Calculated properties

formula  system  method  remark  equilibrium charge state over the entire bandgap of amorphous InGaZnO4 [e]
Al on Ga's site near the interface of amorphous SiO2 on amorphous InGaZnO4  2.6 Å into the amorphous InGaZnO4 from interface 1  TASK  one site in one model; shallow levels aren't counted  0.00
an O vacancy with added H and F near the interface of amorphous Al2O3 on amorphous InGaZnO4  2.0 Å into the amorphous Al2O3 from interface 1  HISS  one site in one model; shallow levels aren't counted  2